Within SCAN+rVV10, MgIn₂SiO₆ in R3̄, no. 148 is found to have a theoretical Eg of 2.78 eV.